Ba<sub>2</sub>Sr<sub>2</sub>PbTe<sub>5</sub> in Amm2 was studied in hybrid DFT (HSE06), where its density equals 5.437 g/cm³, its mean distance to the nearest neighbour equals 3.354 Å, its lattice constant a equals 6.816 Å, its lattice constant b equals 6.816 Å, its lattice constant c equals 34.06 Å and its mean distance from Sr to its 6 nearest neighbours equals 3.401 Å.
Within hybrid DFT (HSE06), the (11-20) face of Mg<sub>4</sub>Ir<sub>2</sub>GeSi in P-6m2 (film 4.2 angstroms in thickness) is found to have a work function of 3.85 eV.
HfZr3TiN5 in I4mm was studied in DFT-PBEsol, where its bulk modulus equals 273 GPa.
The (010) face of Ga<sub>4</sub>NP<sub>2</sub>As in Cm (film 7.4 angstroms in thickness) was studied in hybrid DFT (HSE06), where its ionization energy equals 5.90 eV.
The (001) face of RuSeTe in P2<sub>1</sub>3 (film 12.3 angstroms in thickness) was studied in MS0, where its electron affinity equals 4.16 eV.
Al on the vanadium site in 1T-vanadium(IV) sulfide (dopant: Al, 25%) was studied in HSE03, where its net spin moment of the cell equals 2.473 μB and its largest spin moment on one atom equals 1.109 μB.
Within r2SCAN+D3(BJ)+SOC, the (10-10) surface of Ti3Pd3Ge2Si in P-62m (22.6 Å film) is found to have a work function of 3.70 eV.
The (010) face of Sc<sub>3</sub>SiSe<sub>2</sub> in Immm (film 10.8 angstroms in thickness) was studied in DFT-PBEsol, where its calculated band gap equals 0.00 eV.
Within vdW-DF3-opt2, Pd on the Al site (site 1 of 2) in D022 vanadium trialuminide in I4/mmm (substitution level 1/27) is found to have a density of states within about 0.4 eV of the Fermi level of 0.462 states/eV per atom.
Within DFT (r2SCAN), Au<sub>3</sub>In<sub>5</sub>Sn in Imm2 is found to have a volume of 24.0 Å³ per atom.
Within DFT (LDA), a neutral Zn-site vacancy (next to 3 Pd, 4 Pt and 1 Zn) in Pt<sub>3</sub>Pd<sub>2</sub>Zn<sub>4</sub> in P-3m1 (simulation box of 36 atoms) is found to have a density of states within about 0.4 eV of the Fermi level of 0.347 states/eV per atom.
Within AM05, the (110) face of Au<sub>5</sub>Cu in P4/mmm (film 6.1 angstroms in thickness) is found to have a calculated band gap of 0.00 eV.
Pb on the In site (site 2 of 2) in In<sub>3</sub>GaAs<sub>2</sub>Sb<sub>2</sub> in Pmm2 (substitution level 1/12) was studied in DFT-PBEsol, where its substitution energy equals 0.97 eV.
The (010) face of Y<sub>3</sub>GaSe<sub>2</sub> in Immm (film 14.4 angstroms in thickness) was studied in optPBE-vdW (remark: doubtful: it includes the strain energy of another functional's geometry), where its surface energy equals 0.78 J/m².
Within DFT-PBEsol, Rh<sub>8</sub>Cu in I4/mmm is found to have a lowest optical phonon at the zone centre (negative if imaginary) of 140.6 cm⁻¹.
HfZr<sub>2</sub>S<sub>2</sub>Se<sub>4</sub> in Cm was studied in TM (remark: doubtful), where its electron effective mass equals 0.56 electron masses.